Q: What does HSEsol give for the point defect Se_Si in wurtzite-derived ZnSiN2 (1 in 8)?
A: The theoretical largest energy gap near the Fermi level is 2.629 eV and the theoretical energy separation between the highest filled and lowest empty states is 2.629 eV.